Simulation summary

Hf<sub>3</sub>CuGa<sub>3</sub> [No. 12]
functional: r²SCAN+rVV10, with faces that a learned potential relaxed and DFT didn't
formation energy of a 5 nm nanoparticle from MLIP-relaxed slabs (no DFT relaxation): -0.264 eV/atom

Cs<sub>2</sub>AuZn<sub>2</sub> [No. 156]
functional: rev-vdW-DF2
formation energy per atom: -0.15 eV/atom

HgGa<sub>4</sub>As<sub>4</sub>S [No. 160]
functional: r2SCAN meta-GGA
density: 5.78 g/cc
E<sub>hull</sub> (compound itself excluded from the hull): 12 meV per atom
energy of cohesion: 3.04 eV/atom

Sr<sub>4</sub>In<sub>6</sub>O<sub>13</sub> [No. 45]
functional: HSE06 hybrid DFT
minimum direct CB1–CB2 splitting near the CBM (HSE06, up to 5 eV): 1.54 eV